Simulation summary

- V$_{2}$W$_{5}$ in No. 12: DFT-r2SCAN V 3d contribution to N(E$_{F}$) in states per eV per V atom 0.51, W 5d contribution to N(E$_{F}$) in states per eV per W atom 0.26
- NaClO$_{2}$ in No. 15: DFT-r2SCAN inverse volume compressibility 24.6 GPa
- NaCd$_{2}$PuO$_{6}$ in No. 146: r2SCAN+U Bader volume averaged over Na sites 7.9 Å3, Bader volume averaged over Cd sites 15.3 Å3, Bader volume averaged over Pu sites 12.9 Å3, Bader volume averaged over O sites 14.4 Å3
- Ti$_{3}$Nb$_{2}$Si$_{4}$ in No. 14: DFT-r2SCAN Ti 3d contribution to N(E$_{F}$) in states per eV per Ti atom 0.29, Nb 4d contribution to N(E$_{F}$) in states per eV per Nb atom 0.34, Si 3p contribution to N(E$_{F}$) in states per eV per Si atom 0.040
- Sc$_{5}$Pt$_{2}$Au$_{2}$ in No. 64: DFT-r2SCAN N(E$_{F}$) including spin-orbit coupling 0.86 per eV per atom
- Bi$_{2}$MnSnO$_{6}$ in No. 146: r2SCAN+U m$_{e}$* (DOS) 1.1 m_e, effective density of states at the conduction band edge at 300 K 2.8e+19 per cm³, E(next same-spin CB) − E(lowest CB) 0.08 eV, m$_{h}$ 2.7 m_e, density-of-states mass m$_{d}$* for holes 4.2 m_e, effective density of states at the valence band edge at 300 K 2.2e+20 per cm³
- CoInF$_{5}$ in No. 15: r2SCAN+U bulk modulus 99 GPa
- NaH$_{2}$I in No. 59: r2SCAN+rVV10 shifted to the HSE06 gap long-wavelength refractive index 1.65, electronic part of the relative permittivity (ε$_{el}$) 2.72, refractive index n (λ = 589 nm) 1.69, zero-frequency electronic birefringence Δn(0) 0.063, birefringence value (Δn) at λ = 589 nm 0.068, Abbe number (ν$_{d}$) 27
- K$_{4}$Ba$_{3}$PaO$_{8}$ in No. 12: r2SCAN shifted to the HSE06 gap direct absorption edge (α = 10 μm⁻¹) 1.71 eV, photovoltaic efficiency limit of a 0.5 μm film from direct optical transitions 27.4 %
- Ag6AuTe4 in Cm: r2SCAN+rVV10 mean atomic volume 23.5 Å³ per atom
- Sr$_{2}$CaMoO$_{6}$ in No. 14: DFT-r2SCAN single-crystal elastic constant C44 68.6 GPa, single-crystal elastic constant C55 60.7 GPa, single-crystal elastic constant C66 70.2 GPa, single-crystal elastic constant C15 -2.2 GPa, single-crystal elastic constant C25 8.7 GPa, single-crystal elastic constant C35 -11.4 GPa
- tetragonal BaC2 in I4/mmm: DFT-r2SCAN band gap pressure coefficient -70.3 meV/GPa, calculated band-gap deformation potential dE_g/d ln V 3.03 eV, calculated volume deformation potential of the minimum direct band gap 1.80 eV, inverse volume compressibility 43.2 GPa